crystal & symmetry & system & functional & remark & result \\
\hline
Mo$_{3}$Al & #223 & Ar at a vacancy trap on the Mo sublattice, Ar adjacent to 6 Mo and 4 Al & r²SCAN & not checked against measurements & ZPE-uncorrected E$_{bind}$(Ar_i–vacancy) with attraction taken as positive 6.62 eV; E$_{bind}$(Ar_i–vacancy) incl. ZPE (attraction positive) 6.65 eV \\
ZrSi$_{2}$ & #63 & Ar at a vacancy trap on the Si sublattice, minimum-energy V_Si site, local environment of Ar: 12 Si, 4 Zr & RPBE on rescaled r²SCAN geometries & not checked against measurements; includes the vacancy's move to another kind of site & ZPE-uncorrected E$_{bind}$(Ar_i–vacancy) with attraction taken as positive 3.58 eV; trapping energy of interstitial argon at the vacancy (positive if trapping is favourable, including r2SCAN zero-point energy) 3.59 eV \\